DFT results

amorphous Ga-Zn-O with Ga:Zn = 2:1, metal atom (of those within 4 Å) whose 1s level changes most at an O vacancy (charge +2) by r²SCAN (remark: such values missed their lab check; a learned potential made the glass; some sites include a lasting rearrangement of the glass) => mean absolute ⁶⁷Zn quadrupolar coupling constant C_Q over 4 sites where that atom is Zn 30.4 MHz, minimum absolute nuclear quadrupole coupling constant C_Q of zinc-67 among 4 sites where that atom is zinc 24.3 MHz, ⁶⁷Zn C_Q magnitude (max of 4 Zn sites) 46.8 MHz, 1σ dispersion in the magnitude of C_Q (e²qQ/h) for ⁶⁷Zn over 4 zinc sites 10.9 MHz
non-crystalline In–Ga–Zn oxide with [In]:[Ga]:[Zn] = 3:1:2, metal atom (of those within 4 Å) whose 1s level changes most at interstitial H (charge +1) by r²SCAN (remark: such values missed their lab check; a learned potential made the glass; some sites include a lasting rearrangement of the glass) => mean absolute ⁶⁷Zn quadrupolar coupling constant C_Q over 6 sites where that atom is Zn 24.4 MHz, minimum absolute nuclear quadrupole coupling constant C_Q of zinc-67 among 6 sites where that atom is zinc 19.9 MHz, ⁶⁷Zn C_Q magnitude (max of 6 Zn sites) 27.6 MHz, 1σ dispersion in the magnitude of C_Q (e²qQ/h) for ⁶⁷Zn over 6 zinc sites 3.5 MHz